Simulation summary

Ca4Li3NaSn4Tl4 in P-43m; optB88-vdW (remark: doubtful: it includes the strain energy of another functional's geometry); ΔHf -0.46 eV atom⁻¹
MnPd6Rh2 in C2/m; LDA (remark: not the ground state; doubtful: it includes the strain energy of another functional's geometry); ΔHf 0.05 eV atom⁻¹
Cd3SSeTe in Imm2; WC (remark: doubtful: it includes the strain energy of another functional's geometry); ΔHf -0.50 eV atom⁻¹
Ag4Cd2Ge2SeSTe6 in Pm; PET-OMat-S (machine-learned potential); ΔHf -0.20 eV atom⁻¹
As4Ga2In6PSb3 in Fmm2; PBEsol; ΔHf -0.14 eV atom⁻¹
CrMo4V4 in C2/m; vdW-DF2; ΔHf -0.09 eV atom⁻¹
Li2OsCl6 in R-3; rVV10; ΔHf -1.26 eV atom⁻¹
elpasolite CuF6NaRb2; SevenNet-l3i5 (machine-learned potential); ΔHf -2.35 eV atom⁻¹
MoSe6VW in Cm; HSE06+D3(BJ) (remark: doubtful: it includes the strain energy of another functional's geometry); ΔHf -0.71 eV atom⁻¹
GeHfO8Sn2 in Cmmm; r2SCAN; ΔHf -2.28 eV atom⁻¹
Ga4AlIn3As6Sb2 in Cm; PBEsol+D3(BJ) (remark: doubtful: it includes the strain energy of another functional's geometry); ΔHf -0.15 eV atom⁻¹
Ba4SnPbBi5 in Pm; PBEsol; ΔHf -0.69 eV atom⁻¹